r²SCANh predicts that Cu₂BeGeS₄ (I4̄2m) has a ΔEf of -0.63 eV per atom.